[r2SCAN] MgMnB4 in P6/mmm, #191: V/N = 8.8 A^3/atom